hybrid DFT (HSE06) run on Ca₂Li₄MgN₆Si₂ (C2/m, monoclinic) finished: theoretical VBM–CBM gap = 4.6 eV
hybrid DFT (HSE06) run on Mg₃₂Nb₁₅O₇₂V (P3, trigonal) finished: theoretical VBM–CBM gap = 4.3 eV
hybrid DFT (HSE06) run on Sc₂Se₂Te (Immm, orthorhombic) finished: theoretical VBM–CBM gap = 1.3 eV
DFT (r2SCAN) run on YBi15Zr16O56 (R-3m) finished: theoretical VBM–CBM gap = 3.3 eV
hybrid DFT (HSE06) run on MgHfO3 (R3c) finished: theoretical VBM–CBM gap = 6.9 eV
hybrid DFT (HSE06) run on Ba₃Fe₁₀O₂₀Sn (C2/m, monoclinic) finished: theoretical VBM–CBM gap = 3.8 eV
HSE06+D3 run on chalcopyrite CdSnAs2 (I-42d) finished: theoretical VBM–CBM gap = 0.4 eV; vs experiment: band gap 0.26 eV (chalcopyrite, 0 K)
DD-r2SCANH with spin-orbit coupling run on AgCdAlTe3 (Cc) finished: theoretical VBM–CBM gap = 1.8 eV